Simulation summary

crystal & symmetry & case & theory & remark & result & experimental value \\
\hline
hexagonal SnZnSeTe & P63mc & two-dimensional structure, 1-layer & rVV10 & - & E_f -0.3 eV per atom & - \\
(110)-oriented tetragonal BaAg2Sb2 surface & P4/nmm & film thickness 4.8 Å & r²SCAN+SOC & - & vacuum work function 3.9 eV & - \\
NbIr & - & thin (101)-oriented layer, approximately 9 Å thick & MGGAC & - & vacuum work function 4.7 eV & - \\
alpha-Ti & - & substitutional Ga, 1/36 substitution & rev-vdW-DF2 & - & DOS near EF (about ±0.4 eV) 1.299 states/eV per atom & - \\
(11-20)-oriented rhombohedral RbLi2InCl6 surface & R-3 & film thickness 12.7 Å & DFT-r2SCAN & - & IP 7.6 eV & - \\
cubic V7Ru & Im-3m & neutral Ru-on-vanadium antisite (next to 2 Ru and 6 V), ruthenium-rich, 32 atoms/cell & DFT-PBEsol & - & E_f -0.9 eV & - \\
(010)-oriented orthorhombic Hf2TaNbO8 surface & Cmm2 & film thickness 10.2 Å & DFT-PBEsol & doubtful: a label or description may not fit the structure that was computed & DOS near EF (about ±0.2 eV) 0.509 states/eV per atom & - \\
(001)-oriented orthorhombic Mn6Co5Ni surface & Immm & film thickness 18.0 Å & BEEF-vdW & - & vacuum work function 4.8 eV & - \\
orthorhombic MnAl6 & - & In-on-Al substitution (site 1 of 3), 1/24 substitution & TM & doubtful: it includes the strain energy of another functional's geometry & substitutional energy 0.9 eV & - \\
trigonal As2Se3 & P-3m1 & two-dimensional structure, 2-layer & HSE06+D3 & - & theoretical direct gap Eg,dir 1.210 eV; reciprocal of the direction-averaged inverse hole effective mass 0.552 mₑ & bulk As2Se3 (phase not stated): smallest direct gap 2.0 eV (single crystal, 300 K, optical absorption) \\
cubic ErPd2In & Fm-3m & - & BEEF-vdW & - & total magnetic moment per atom 0.7 μB/atom & - \\
rhombohedral Mg3Rh3Bi & R-3m & Au-on-Bi substitution, 1/4 substitution & DFT-HSE06 & - & DOS near EF (about ±0.4 eV) 0.177 states/eV per atom & - \\
rutile GeO2 & P42/mnm & Ru-on-Ge substitution, 1/16 substitution & DFT-r2SCAN & - & substitutional energy 2.2 eV & - \\
(110)-oriented tetragonal Pd2NiAu surface & P4/mmm & film thickness 5.9 Å & DFT-HSE06 & doubtful: the cells may be in different spin or electronic states, so their differences needn't come from the stated change & DOS near EF (about ±0.2 eV) 0.250 states/eV per atom; electron spin polarization in an energy window around EF -28.16 % & - \\
SrAu2In & R-3m & Ge substituting for In, 1 in 8 & vdW-DF2 & - & DOS near EF (about ±0.4 eV) 0.487 states/eV per atom & - \\
monoclinic Hf2Zr2SnS10 & C2/m & two-dimensional structure, 1-layer & TM & - & theoretical Eg 1.2 eV & - \\
cubic Ag & Fm-3m & substitutional Al, 1/27 substitution & DFT (LDA) & doubtful: it includes the strain energy of another functional's geometry & substitutional energy -0.4 eV & - \\
tetragonal MoRu3Al2 & P4/mmm & Ge-on-Al substitution, 1/8 substitution & DFT-r2SCAN & - & substitutional energy 0.9 eV & - \\
monoclinic MgV2Cl6 & C2/m & - & LC-ωPBE & not the ground state & theoretical largest spacing between adjacent energy levels near the Fermi level 10.01 eV; theoretical highest occupied to lowest unoccupied eigenvalue gap 10.01 eV; largest atomic spin magnetic moment 2.675 Bohr magnetons & - \\
Ba2IrGaN & P4/mmm & - & DFT-HSE06 & - & DOS near EF (about ±0.4 eV) 0.504 states/eV per atom & - \\
triclinic Pb3S2Te & P-1 & - & TASK & - & theoretical largest spacing between adjacent energy levels near the Fermi level 1.619 eV; theoretical highest occupied to lowest unoccupied eigenvalue gap 1.619 eV & - \\
monoclinic ZrS2I2 & C2/m & two-dimensional structure, 2-layer & HSE06+D3 & - & theoretical Eg 2.3 eV & - \\
tetragonal MnNi2Zn & P4/mmm & - & DFT-r2SCAN & - & DOS near EF (about ±0.4 eV) 0.317 states/eV per atom; electron spin polarization in an energy window around EF -5.93 %; largest atomic spin magnetic moment 3.775 Bohr magnetons & - \\
L12 AuCu3 & Pm-3m & Ca substituting for Au, 1 in 8 & r²SCAN+D3(BJ)+SOC & - & substitutional energy 1.2 eV & - \\
monoclinic Al6P5Sb & C2 & Ge-on-Sb substitution, 1/4 substitution & DFT-HSE06 & doubtful: it includes the strain energy of another functional's geometry & substitutional energy 1.6 eV & - \\
rhombohedral InSb2Se & R3m & - & HSE06+D3(BJ) & doubtful: it includes the strain energy of another functional's geometry & E_f -0.2 eV per atom & - \\
tetragonal AgGa3As2Se2 & P-4m2 & Hg-on-Ag substitution, 1/4 substitution & PET-OMAD-S (machine-learned potential) & - & substitutional energy 0.2 eV & - \\
Li4OBr2 & I4/mmm & Pt substituting for Li (10-fold site), 1 in 36 & PBEsol+SOC & doubtful & total magnetization of the cell 0.146 Bohr magnetons; largest atomic spin magnetic moment 0.080 Bohr magnetons; largest orbital moment magnitude on any atom 0.047 Bohr magnetons & - \\
monoclinic MgZn5O6 & C2/m & neutral vacancy on the O sublattice (next to 6 Zn), 36-atom supercell, referenced to the pure elements & SevenNet-l3i5 (machine-learned potential) & - & E_f 4.0 eV & - \\
tetragonal Zr2Ni2GeSb & I-42d & - & HISS & - & DOS near EF (about ±0.4 eV) 0.282 states/eV per atom & - \\
triclinic Ti3Au3Zn3AlGa2 & P-1 & - & DFT-r2SCAN & - & ρ 9.722 g/cm^3; mean nearest-neighbor separation 2.747 Å; lattice constant a 5.547 Å; b 5.624 Å; cell parameter along the c axis 6.873 Å; average distance from Ga to its 12 nearest neighbors 2.809 Å & - \\
tetragonal NiAu3 & P4/mmm & neutral vacancy on the Au sublattice (13-fold site), supercell size: 32 atoms & DFT-HSE06 & doubtful: the average over energy may be far from the value at the Fermi level itself, and can even change the other way & DOS near EF (about ±0.4 eV) 0.500 states/eV per atom & - \\